{"compound": "Li₂HCl (112̄0)", "space_group": "R3̄m, rhombohedral", "system": "5.0 Å thick film", "method": "GGA-PBEsol", "ionization potential [eV]": 5.00}